First-principles data

Calculations on TiCu9In2 (C2/m) with DFT-LDA yield a DOS within ~0.4 eV of EF of 0.529 states/eV per atom. With optPBE-vdW, we obtain for MnV2S6 (C2/m) (remark: doubtful) a calculated energy gap of 0.00 eV. Calculations on the (11-20) face of SrPdAs (P6_3/mmc) (4.2 Å film) with HISS (remark: doubtful) yield a calculated energy gap of 0.22 eV. With GGA-PBEsol, we obtain for the (001) surface of orthorhombic CsMnO4 (Pnma) (7.9 Å film) an electron affinity (EA) of 5.01 eV. With r2SCAN+rVV10, we obtain for Cu substituting for Co in Heusler TiCo2Al (Fm-3m) (1 in 16) (remark: doubtful: the average over energy may be far from the value at the Fermi level itself, and can even change the other way) a spin polarisation near the Fermi level of 69.19 %. Calculations on La2Ti13Se12 (C2/m) (far pair) with PET-OMat-S (machine-learned potential) yield an energy change ΔE on forming the pair from isolated defects of -1.055 eV. Calculations on B3N2As (R32) with PET-OMat-S+D3(BJ) (machine-learned potential) yield an elastic stiffness coefficient c44 of 2.87 GPa and a Poisson's ratio (Voigt–Reuss–Hill average) of 0.227. With r²SCAN, we obtain for Ba2SbSnP (P2_1/m) a mean atomic volume of 38.1 Å^3/atom. With r²SCAN, we obtain for the (100) face of LaPd6Te2 (I4mm) (8.2 Å film) an electron work function of 4.18 eV. Calculations on the (110) face of Ir3Rh2 (I4/mmm) (3.8 Å film) with GGA-PBEsol yield a calculated energy gap of 0.00 eV. With r2SCAN+rVV10, we obtain for the neutral point defect Va_{Br} (6-fold site) in Na3Tl2Br5 (C2/m) (30-atom cell) a calculated widest DOS gap near the Fermi level EF of 2.440 eV and a calculated E_LUMO − E_HOMO of 0.315 eV. With r²SCAN, we obtain for Li2UMo2O10 (P-1) a calculated widest DOS gap near the Fermi level EF of 2.815 eV and a calculated E_LUMO − E_HOMO of 2.815 eV. Calculations on the neutral point defect N_{i} in TiMoAl6 (P4/mmm) (32-atom cell) with HSE yield a DOS within ~0.4 eV of EF of 0.169 states/eV per atom. With GGA-PBEsol, we obtain for the (100) face of ordered Mg0.2Hg0.8Se0.2Te0.8 (Imm2) (9.1 Å film) an electron affinity (EA) of 4.27 eV. With r2SCAN+D3(BJ), we obtain for the point defect Sb_{Bi} (next to 3 S and 3 Te) in Bi2S2Te (R3m) (1 in 14) an a-axis lattice constant of 4.128 Å, a c of 29.12 Å, an average of the 6 shortest interatomic distances from the doping site of 2.987 Å and a lattice volume change on a per-atom basis of -0.407 %. Calculations on the neutral point defect Va_{Al} (12-fold site) in ZrCu4Al8 (Immm) (26-atom cell, from the pure elements) with BEEF-vdW (remark: doubtful: it includes the strain energy of another functional's geometry) yield a ΔEf of -0.01 eV. Calculations on the point defect Si_{As} (next to 1 Al and 3 Ga) in ordered Ga0.6Al0.4P0.2As0.8 (Cm) (1 in 12) with r²SCAN yield an a-axis lattice constant of 6.878 Å, a lattice constant b of 19.92 Å, a c of 3.971 Å, an average of the 4 shortest interatomic distances from the doping site of 2.396 Å and a lattice volume change on a per-atom basis of -0.086 %. With BEEF-vdW, we obtain for the (010) face of V5Mn6Ge (Cmmm) (6.0 Å film) (remark: doubtful: the result may owe much to the strain of another method's geometry) a magnetic moment of 0.46 μB/atom. With r²SCAN, we obtain for the (100) surface of AgNbSe3 (Cmcm) (5.2 Å film) a surface energy of 0.90 J/m². With TASK, we obtain for the neutral point defect Va_{N} (site 4 of 4) in InAl2N3 (R3) (24-atom cell) a net μ_spin per cell of 0.998 μ_B and a largest on-site spin moment of 0.056 μ_B. With r2SCAN+D3(BJ), we obtain for the neutral point defect H_{i} in Cd3InAlO6 (R3m) (33-atom cell) a calculated widest DOS gap near the Fermi level EF of 0.660 eV and a calculated E_LUMO − E_HOMO of 0.000 eV. With PET-OMat-S (machine-learned potential), we obtain for the point defect Ge_{As} (4-fold site) in Mg4PbP2As2 (P4/mmm) (1 in 8) a substitutional energy of 0.23 eV. With GGA-PBEsol, we obtain for the neutral point defect Va_{Al} (site 1 of 2) in montebrasite (LiHAlPO5) (36-atom cell, from the pure elements) a ΔEf of 13.01 eV. Calculations on the (10-10) face of Ti3Ni3Ge2Si (P-62m) (5.3 Å film) with r²SCAN yield a surface energy of 2.42 J/m².